Task: estimate the DFT-LDA result for L10 NiFe [P4/mmm].
Answer: electronic DOS in a window of about ±0.4 eV centered on the Fermi energy 0.978 states/eV per atom, spin polarization near the Fermi level -3.53 %, maximum local spin moment 2.364 μ_B, magnetocrystalline anisotropy energy (positive for an easy axis) 0.063 meV atom⁻¹, magnetocrystalline anisotropy energy density (positive for an easy axis) 0.981 MJ/m³ and atomic orbital magnetic moment (most magnetic element) 0.048 μ_B
Experimentally, Fe0.5Ni0.5 (alloy, Fm-3m) has an ordered moment of 2.54 μB (single crystal, for Fe, 300 K, disordered, neutron scattering). Experimentally, NiFe (L1_0, P4/mmm) has a magnetic anisotropy constant of 1.3 MJ/m³ (uniaxial Ku, partially ordered, order parameter 0.4).

Task: estimate the GAM result for P incorporated on the N sublattice (site 2 of 4) in trigonal Ti<sub>2</sub>W<sub>5</sub>C<sub>3</sub>N<sub>4</sub> [P3m1] (25% P).
Answer: electronic DOS in a window of about ±0.4 eV centered on the Fermi energy 0.375 states/eV per atom

Q: What does BLYP give for hexagonal Zr<sub>6</sub>RuIn<sub>2</sub> [P-62m]?
A: The electronic DOS in a window of about ±0.4 eV centered on the Fermi energy is 1.195 states/eV per atom.

Q: What does optB88-vdW give for Hf9In2Al [P4/mmm]?
A: The electronic DOS in a window of about ±0.4 eV centered on the Fermi energy is 0.845 states/eV per atom.

Q: What does DFT (PBEsol) give for monoclinic Zr<sub>4</sub>SnSiGe<sub>2</sub> [Cm]?
A: The electronic DOS in a window of about ±0.4 eV centered on the Fermi energy is 0.341 states/eV per atom and the enthalpy of mixing ΔH<sub>mix</sub> from the Pmc21 end members Zr<sub>2</sub>SiGe and Zr<sub>2</sub>SnGe is 8.020 meV atom⁻¹.

Q: What does optB88-vdW give for Ge incorporated on the C sublattice in orthorhombic LuB<sub>2</sub>C [Pbam] (1 in 8)?
A: The electronic DOS in a window of about ±0.4 eV centered on the Fermi energy is 0.189 states/eV per atom.

Task: estimate the DFT-LDA result for delta-Sb<sub>2</sub>Te.
Answer: electronic DOS in a window of about ±0.4 eV centered on the Fermi energy 0.189 states/eV per atom

Q: What does TM give for a neutral Ta vacancy in TaNiSi [P-62m] (27-atom cell)?
A: The electronic DOS in a window of about ±0.4 eV centered on the Fermi energy is 0.580 states/eV per atom.

Q: What does BEEF-vdW give for a neutral Rh antisite on the Ir site in tetragonal Ir<sub>2</sub>RhPt [P4/mmm] (32-atom cell)?
A: The electronic DOS in a window of about ±0.4 eV centered on the Fermi energy is 1.362 states/eV per atom.

Task: estimate the mBEEF result for a neutral Ta antisite on the Sb site in tetragonal Ti<sub>5</sub>TaSb<sub>2</sub> [P-4m2] (32-atom cell).
Answer: electronic DOS in a window of about ±0.4 eV centered on the Fermi energy 1.229 states/eV per atom

Q: What does rVV10 give for a neutral S antisite on the Pt site (site 1 of 5) in trigonal Pt<sub>5</sub>S<sub>5</sub>Se<sub>4</sub>Te [P3m1] (45-atom cell)?
A: The electronic DOS in a window of about ±0.4 eV centered on the Fermi energy is 0.282 states/eV per atom.

Q: What does r2SCAN-L give for trigonal Zr<sub>8</sub>Al<sub>2</sub>C<sub>3</sub>N<sub>3</sub> [P-3m1]?
A: The electronic DOS in a window of about ±0.4 eV centered on the Fermi energy is 0.284 states/eV per atom.

Task: estimate the r2SCAN meta-GGA result for Ba incorporated on the Y sublattice (site 1 of 2) in monoclinic Y<sub>6</sub>PAs<sub>5</sub> [C2/m] (1 in 18).
Answer: electronic DOS in a window of about ±0.4 eV centered on the Fermi energy 0.151 states/eV per atom

Q: What does rVV10 give for a sheet of Pd2Te2SeS?
A: The electronic DOS in a window of about ±0.4 eV centered on the Fermi energy is 0.503 states/eV per atom.

Q: What does GAM give for Ni incorporated on the Au sublattice (8-fold site) in orthorhombic Ca<sub>2</sub>Au<sub>3</sub>Zn<sub>4</sub>Sn [C222] (1 in 9)?
A: The electronic DOS in a window of about ±0.4 eV centered on the Fermi energy is 0.418 states/eV per atom.

Task: estimate the r2SCAN+SOC result for a neutral missing Zr atom in tetragonal HfZrIr<sub>4</sub>Zn<sub>2</sub> [P4/mmm] (32-atom cell).
Answer: electronic DOS in a window of about ±0.4 eV centered on the Fermi energy 0.314 states/eV per atom

Q: What does r2SCAN meta-GGA give for Cd incorporated on the Pd sublattice in cubic BaCa<sub>3</sub>Pd [Pm-3m] (1 in 8)?
A: The electronic DOS in a window of about ±0.4 eV centered on the Fermi energy is 0.875 states/eV per atom.

Task: estimate the vdW-DF3-opt2 result for Si incorporated on the O sublattice in tistarite (titanium sesquioxide) (1 in 24) (remark: doubtful: the average over energy may be far from the value at the Fermi level itself, and can even change the other way).
Answer: electronic DOS in a window of about ±0.4 eV centered on the Fermi energy 0.522 states/eV per atom

Q: What does r2SCAN+rVV10 give for a neutral missing Ti atom in rhombohedral Ti<sub>2</sub>V<sub>11</sub> [R-3m] (52-atom cell)?
A: The electronic DOS in a window of about ±0.4 eV centered on the Fermi energy is 1.252 states/eV per atom.

Task: estimate the r2SCAN meta-GGA result for a neutral Fe vacancy (next to 8 Fe, 2 Ni and 2 Pt) in Fe9PtPdNi [Pm] (24-atom cell).
Answer: electronic DOS in a window of about ±0.4 eV centered on the Fermi energy 0.746 states/eV per atom, spin polarization near the Fermi level -64.30 %, total spin moment m<sub>s</sub> of the cell 51.31 μ_B and maximum local spin moment 3.024 μ_B

Q: What does HSE06 hybrid DFT give for a Pb_Pt center in tetragonal NiPtCa₂N [P4/mmm, no. 123] (sublattice concentration 1/6)?
A: The electronic DOS in a window of about ±0.4 eV centered on the Fermi energy is 0.380 states/eV per atom.

Q: What does HSE06 hybrid DFT give for Hf incorporated on the Zr sublattice in monoclinic YZr<sub>2</sub>Zn<sub>9</sub> [C2/m] (1 in 6)?
A: The electronic DOS in a window of about ±0.4 eV centered on the Fermi energy is 0.531 states/eV per atom.

Task: estimate the r2SCAN meta-GGA result for a neutral Ti antisite on the Sc site (next to 4 Hf and 8 Zr) in tetragonal Sc<sub>2</sub>HfZr<sub>4</sub>Ti [P4/mmm] (32-atom cell).
Answer: electronic DOS in a window of about ±0.4 eV centered on the Fermi energy 1.420 states/eV per atom

Q: What does HSE06 hybrid DFT give for Ti incorporated on the Zr sublattice (14-fold site) in orthorhombic Zr<sub>5</sub>Al<sub>2</sub>Sn [Fmmm] (1 in 20) (remark: doubtful: this method may have relaxed the cell to another structure than the given one)?
A: The electronic DOS in a window of about ±0.4 eV centered on the Fermi energy is 0.760 states/eV per atom.